First-principles data

an O vacancy with added Cl near the interface of amorphous HfO2 on amorphous In2O3, 0.6 Å into the amorphous In2O3 from interface 1
functional: HISS
remark: one site in one model; not checked against measurements
energy gain on capture of a free Cl atom (positive if bound) without change of the charge state +1: 3.47 eV
Cl binding energy with E_F at the conduction band edge of a-In2O3 (free-atom reference, positive = bound): 2.95 eV

O-deficient site (V_O) with added Cl close to the a-SiO2/a-InGaZnO4 interface, 0.3 Å into the amorphous SiO2 from interface 1
functional: HSE06
remark: one site in one model; a nearby site is lower; a lower state of another sort isn't counted; not checked against measurements
Cl binding energy with E_F at the valence band edge of a-InGaZnO4 (free-atom reference, positive = bound): 0.45 eV
binding energy E_b referenced to an isolated Cl atom, positive for a bound state, for the Fermi level at the middle of the amorphous InGaZnO4 band gap: 1.76 eV
Cl binding energy with E_F at the conduction band edge of a-InGaZnO4 (free-atom reference, positive = bound): 3.07 eV